Calculated properties

At the DFT-r2SCAN level, a (111)-oriented Cu6ZnSi surface (space group Fm-3m) shows a surface energy of 1.30 J/m^2. According to DFT-r2SCAN, the (001) surface of LaPd2Ga2 (space group P4/nmm) has a surface energy of 1.26 J/m^2. At the r2SCAN+rVV10 level, a (116)-oriented MnSn4 surface (space group I4/mmm) shows a surface energy of 0.81 J/m^2. At the DFT-r2SCAN level, a (321)-oriented A15 Nb3Pt surface shows a surface energy of 2.58 J/m^2. At the DFT-r2SCAN level, a (110)-oriented beryllium telluride surface (space group F-43m) shows a surface energy of 0.45 J/m^2. According to DFT-r2SCAN, a (21-32)-oriented Y10NiAl3 surface (space group P6_3/mmc) has a surface energy of 1.16 J/m^2. According to DFT-r2SCAN, a (221)-oriented TiFePt2 surface (space group P4/mmm) has a surface energy of 2.31 J/m^2. At the DFT-r2SCAN level, the (112) surface of HfVMo (space group Imma) shows a surface energy of 2.68 J/m^2. At the DFT-r2SCAN level, the (010) surface of Co2MnSi (space group Imm2) shows a surface energy of 1.94 J/m^2. According to r2SCAN+rVV10, the (104) surface of P2Cl4 (space group P21/c) has a surface energy of 0.11 J/m^2. According to DFT-r2SCAN, the (211) surface of Fe2Cd (space group Fd-3m) has a surface energy of 1.54 J/m^2. At the DFT-r2SCAN level, a (130)-oriented Mg2Zn3Sn6 surface (space group Cmcm) shows a surface energy of 0.35 J/m^2. According to r2SCAN+rVV10, a (110)-oriented rock-salt lead selenide surface has a surface energy of 0.48 J/m^2. According to r2SCAN+rVV10, a (151)-oriented LaAg2Bi2 surface (space group Cmcm) has a surface energy of 0.84 J/m^2. At the r2SCAN+rVV10 level, the (111) surface of Na2H2P2O7·6H2O (space group C2/c) shows a surface energy of 0.41 J/m^2. According to DFT-r2SCAN, a (110)-oriented Pd2Ag5Au2 surface (space group P-1) has a surface energy of 1.02 J/m^2.